r2SCAN+rVV10 predicts that C on Se's site in wurtzite CdSe (P63mc) has a QTAIM charge of the C atom with the defect in the +3 charge state of -0.68 e, a QTAIM charge of the C atom with the defect in the 0 charge state of -0.91 e, a QTAIM charge of the C atom with the defect in the -1 charge state of -1.07 e and a QTAIM charge of the C atom with the defect in the -2 charge state of -1.20 e. r2SCAN gives the point defect Cᵢ in ordered Sc₀.₁₂₅Al₀.₈₇₅N (Cm) (alloy with ordered site occupancies) a QTAIM charge of the C atom with the defect in the +4 charge state of 1.34 e, a QTAIM charge of the C atom with the defect in the +3 charge state of 0.84 e, a QTAIM charge of the C atom with the defect in the +2 charge state of 0.27 e, a QTAIM charge of the C atom with the defect in the +1 charge state of -0.08 e, a QTAIM charge of the C atom with the defect in the 0 charge state of -0.68 e and a QTAIM charge of the C atom with the defect in the -1 charge state of -1.52 e. r2SCAN predicts that the point defect Cᵢ in ZrO₂ (P4₂/nmc) has a QTAIM charge of the C atom with the defect in the +4 charge state of 2.04 e, a QTAIM charge of the C atom with the defect in the +2 charge state of 1.22 e and a QTAIM charge of the C atom with the defect in the 0 charge state of 0.05 e. r2SCAN+rVV10 predicts that the point defect C_N in h-BN (P6₃/mmc) has a QTAIM charge of the C atom with the defect in the 0 charge state of -2.21 e and a QTAIM charge of the C atom with the defect in the -1 charge state of -2.67 e. r2SCAN+rVV10 gives the point defect Cᵢ in GeAsSe (Pnna) a QTAIM charge of the C atom with the defect in the +1 charge state of -1.23 e, a QTAIM charge of the C atom with the defect in the 0 charge state of -1.24 e, a QTAIM charge of the C atom with the defect in the -1 charge state of -1.24 e and a QTAIM charge of the C atom with the defect in the -2 charge state of -1.24 e. r2SCAN predicts that C on Ti's site in cubic SrTiO3 (Pm-3m) has a QTAIM charge of the C atom with the defect in the +4 charge state of 2.30 e and a QTAIM charge of the C atom with the defect in the 0 charge state of 2.31 e. r2SCAN gives interstitial C in rutile GeO2 (P42/mnm) a QTAIM charge of the C atom with the defect in the +4 charge state of 2.34 e, a QTAIM charge of the C atom with the defect in the +2 charge state of 1.18 e and a QTAIM charge of the C atom with the defect in the 0 charge state of 0.28 e. r2SCAN+rVV10 gives a neutral C atom on N's site in clean InN(0001)-2×2 with In adatoms (1.30 nm² cell) (remark: its electronic state is in doubt; the polar slab has an unscreened field) a Bader charge of the C atom (in the fourth atomic layer) of -1.55 e. r2SCAN+rVV10 gives interstitial C in 1T-HfS2 (P-3m1) (remark: this charge state isn't settled) a QTAIM charge of the C atom with the defect in the 0 charge state of -1.38 e. r2SCAN gives the point defect Cᵢ in rutile MgF₂ (P4₂/mnm) a QTAIM charge of the C atom with the defect in the +4 charge state of 2.63 e, a QTAIM charge of the C atom with the defect in the +2 charge state of 1.23 e, a QTAIM charge of the C atom with the defect in the 0 charge state of -0.16 e and a QTAIM charge of the C atom with the defect in the -1 charge state of -0.90 e. r2SCAN gives the point defect C_O in ordered Hf₀.₅Zr₀.₅O₂ (P1̄) (ordered alloy, Wyckoff position 2i with 1 Hf, 2 Zr and 1 O neighbors at an average distance of 2.20 Å) (remark: this charge state isn't settled) a QTAIM charge of the C atom with the defect in the 0 charge state of -1.10 e. r2SCAN+rVV10 predicts that the point defect Cᵢ in AlSb has a QTAIM charge of the C atom with the defect in the +1 charge state of -1.86 e, a QTAIM charge of the C atom with the defect in the 0 charge state of -1.89 e, a QTAIM charge of the C atom with the defect in the -1 charge state of -2.48 e and a QTAIM charge of the C atom with the defect in the -2 charge state of -2.51 e. r2SCAN+rVV10 predicts that the point defect C_Mo in 2H-MoS₂ (remark: this charge state isn't settled) has a QTAIM charge of the C atom with the defect in the 0 charge state of -0.28 e.